Computed values

compound; symmetry; functional; result
AgRa2O3; C2/m; r²SCAN; E_form -1.9 eV/atom
NbSbHS2; P-6m2; vdW-DF-cx; "density ρ 5.03 g/cm³; formation energy with respect to competing phases 161 meV per atom; DOS(E_F) 0.25 per eV per atom"
HfZrGe; I4/mmm; r²SCAN; "density ρ 9.61 g/cm³; cohesive energy per atom 5.99 eV/atom; DOS(E_F) 0.612 per eV per atom"
antiperovskite Y3SnC; -; r2SCAN+rVV10; net magnetization 0.0 μB per atom
NaLi2H3; Immm; r²SCAN; E_form -0.4 eV/atom
LaBiO2Te; I4mm; r2SCAN+rVV10; net magnetization 0.0 μB per atom
Na5Co2Al3O10; C2/m; r2SCAN+rVV10; net magnetization 0.0 μB per atom
Ba2Mn2SbPF2; P4mm; r²SCAN; calculated band gap 0.9 eV